Calculated properties

## MgCdS₂ (P4̄m2)
GGA-PBEsol results
calculated direct gap Eg,dir: 1.899 eV

## CsNaZnS₂, slab model of the (001) surface, thickness: approx. 8 Å, indexing: ordered cell, substitution: O for outermost S
HSEsol results
calculated direct gap Eg,dir: 3.087 eV

## HgTlCl (P4/nmm), (100) surface, 6.5-Å-thick slab
HSE results
calculated direct gap Eg,dir: 2.963 eV

## LaOH (R3̄m), (112̄0) surface, 4.0-Å-thick slab
HISS results
calculated direct gap Eg,dir: 4.834 eV

## Bi₂O₂S (Pnnm)
r²SCAN+rVV10 results
calculated direct gap Eg,dir: 1.552 eV

## Sc₂Ga₃AlN₆ (C2/m), (100) surface, 13.6-Å-thick slab
mBEEF results
calculated direct gap Eg,dir: 1.404 eV

## Hg₂ZnTe₃ (P3m1), (112̄0) surface, 9.0-Å-thick slab
HSE results
calculated direct gap Eg,dir: 1.607 eV

## Mg2Ga2S5 (P-3m1), sheet, 2 layers
r²SCAN+D3(BJ) results
calculated direct gap Eg,dir: 1.916 eV

## InP (P42/mnm), (100) surface, 10.8 Å film
r²SCAN results
calculated direct gap Eg,dir: 1.491 eV
lab value: bulk InP (F-43m): band gap = 1.35 eV (300 K)

## Rb₂TeSe₂ (Cmc2₁), (110) surface, 6.3-Å-thick slab
MS0 results
calculated direct gap Eg,dir: 1.963 eV

## Hf₂STe₃ (C2/m)
HSE12 results
remark: doubtful
calculated direct gap Eg,dir: 0.416 eV

## Zn₂OS (I4̄2d), (110) surface, 7.0-Å-thick slab
r²SCAN results
calculated direct gap Eg,dir: 2.188 eV

## Rb3HCl2, (11-20) film, about 9 Å thick ({110} on the underlying cubic axes)
r²SCAN results
calculated direct gap Eg,dir: 3.353 eV

## SrScIn (P4/nmm), (100) surface, 4.9-Å-thick slab
rMS-RPBEl results
remark: doubtful: the gap is so narrow that the bands may be crossed or inverted
calculated direct gap Eg,dir: 0.371 eV

## BaAg₂SiS₂Te₂ (C2)
r²SCAN results
calculated direct gap Eg,dir: 1.104 eV

## Ca2GeS4 (Fddd)
GGA-PBEsol results
calculated direct gap Eg,dir: 1.932 eV

## CsMgInAs₂ (C2/m), (010) surface, 4.4-Å-thick slab
N12-SX results
calculated direct gap Eg,dir: 1.954 eV

## Zn₂SiF₈ (C2/m), (010) surface, 9.7-Å-thick slab
mBEEF results
calculated direct gap Eg,dir: 4.489 eV

## MgBeZn2Te4 (P3m1), (11-20) surface, 6.4 Å film
HISS results
calculated direct gap Eg,dir: 3.119 eV

## Li₄CuNBr₂ (Immm), (100) surface, 3.6-Å-thick slab
r²SCAN+D4 results
calculated direct gap Eg,dir: 1.946 eV

## La₂SnSe₅ (Pbam), (100) surface, 8.1-Å-thick slab
DFT-LDA results
calculated direct gap Eg,dir: 0.397 eV

## GeSi₃ (Pmmn), (100) surface, H-terminated 7.8 Å slab
HSE results
calculated direct gap Eg,dir: 1.835 eV

## RhClI2 (C2/m), sheet, 1 layer
HSE06+D3 results
calculated direct gap Eg,dir: 2.535 eV

## KClF₂ (R3̄m), (112̄0) surface, 6.5-Å-thick slab
HSE results
calculated direct gap Eg,dir: 5.204 eV